DFT results

Within MACE-MPA-0 (machine-learned potential), Pb4SnTe5 [I4/mmm] is found to have a heat of formation of -0.41 eV/atom.

TiSi3C4 [Amm2, No. 38] was studied in PET-OMat-S (machine-learned potential), where its heat of formation equals -0.11 eV/atom.

GaMnSi [I4/mmm, No. 139] was studied in BLYP, where its heat of formation equals -0.02 eV/atom.

SrGe2Br5Cl [Cm] was studied in rVV10, where its heat of formation equals -1.40 eV/atom.

Cu3Co3La3Ca2Li [C2, No. 5] was studied in PET-OMat-S (machine-learned potential), where its heat of formation equals -0.02 eV/atom.

Within DFT-LDA, Cs3RbBr4 [Cmmm] (remark: doubtful: it includes the strain energy of another functional's geometry) is found to have a heat of formation of -2.00 eV/atom.

AgCuCl2 [P-4m2, No. 115] was studied in RPA@r2SCAN (remark: doubtful: it includes the strain energy of another functional's geometry), where its heat of formation equals -0.57 eV/atom.

Within SevenNet-0 (machine-learned potential), Al4CuAg2Rh [P3m1, No. 156] is found to have a heat of formation of -0.33 eV/atom.

Within r2SCAN-L, GaPtNb [F-43m, No. 216] is found to have a heat of formation of -0.62 eV/atom.

Ga2In2TeSe5 [Cm, No. 8] was studied in PBEsol+D3(BJ) (remark: doubtful: it includes the strain energy of another functional's geometry), where its heat of formation equals -0.48 eV/atom.

zirconium monosilicide [Fm-3m, No. 225] was studied in RPA@r2SCAN, where its heat of formation equals -0.65 eV/atom. Measurements on ZrSi (FeB type, Pnma) find a formation enthalpy of -37 kcal/mol, or -0.802 eV/atom (298 K).

Within r2SCAN+rVV10, Al2ZnW [I-4m2, No. 119] is found to have a heat of formation of -0.11 eV/atom.

Within MS2, Al2AgBa [R-3m, No. 166] (remark: doubtful: it includes the strain energy of another functional's geometry) is found to have a heat of formation of -0.22 eV/atom.

Within hybrid DFT (HSE06), Li2LaNaCl6 [R3, No. 146] is found to have a heat of formation of -2.18 eV/atom.

Within r2SCAN-L, Y2Se2Te [P-3m1, No. 164] is found to have a heat of formation of -1.85 eV/atom.

Within rVV10, PtSeS [P2/m, No. 10] is found to have a heat of formation of -0.40 eV/atom.

Within hybrid DFT (HSE06), HfTaMoRu [P4mm] (remark: doubtful: it includes the strain energy of another functional's geometry) is found to have a heat of formation of -0.47 eV/atom.

AgCa2Ba [P4/mmm, No. 123] was studied in vdW-DF-cx, where its heat of formation equals -0.13 eV/atom.

Within hybrid DFT (HSE06), HfSr2Se4 [I4/mmm, No. 139] is found to have a heat of formation of -1.80 eV/atom.

Within hybrid DFT (HSE06), orthorhombic CuGeO3 [Pmma] (remark: not the ground state; doubtful: it includes the strain energy of another functional's geometry) is found to have a heat of formation of -1.32 eV/atom.

Within PET-MAD-S 1.6 (machine-learned potential), ZrW2Si6 [C222] is found to have a heat of formation of -0.28 eV/atom.

Within DFT-LDA, Sn3CoY2 [Cm, No. 8] (remark: doubtful: it includes the strain energy of another functional's geometry) is found to have a heat of formation of -0.59 eV/atom.

VK3Se4 [I-43m, No. 217] was studied in DFT-LDA, where its heat of formation equals -1.02 eV/atom.

Ge3C [P3m1, No. 156] was studied in DFT-LDA, where its heat of formation equals 0.59 eV/atom.

NbTaB4 [Pmmm, No. 47] (1/1 SL) was studied in AM05, where its heat of formation equals -0.78 eV/atom.

GaIn2PdIr2 [I4mm, No. 107] was studied in vdW-DF-cx (remark: doubtful: it includes the strain energy of another functional's geometry), where its heat of formation equals -0.21 eV/atom.

Cu3Pt2 [C2/m, No. 12] was studied in DFT (r2SCAN), where its heat of formation equals -0.14 eV/atom.

ScZnGaGe [Pmmm] was studied in SCAN (remark: doubtful: it includes the strain energy of another functional's geometry), where its heat of formation equals -0.49 eV/atom.

CuAu2Ti [P4/mmm, No. 123] was studied in mBEEF, where its heat of formation equals -0.37 eV/atom.

BeCd2Se3 [Cc] was studied in PET-OMat-S (machine-learned potential), where its heat of formation equals -0.65 eV/atom.

B2In2PAs3 [Cm, No. 8] was studied in DFT (r2SCAN), where its heat of formation equals 0.12 eV/atom.

Within r2SCAN+D3(BJ), I4BrCl [P1, No. 1] is found to have a heat of formation of -0.38 eV/atom.